Simulation summary

Formula & Symmetry & Case & Theory & Density of states N(E) averaged over approximately EF ± 0.4 eV [states/eV per atom] \\
\hline
Ca2Pd3NiAs4 & P-4m2 & neutral Ni interstitial, 30-atom cell & r2SCAN+rVV10 & 0.461 \\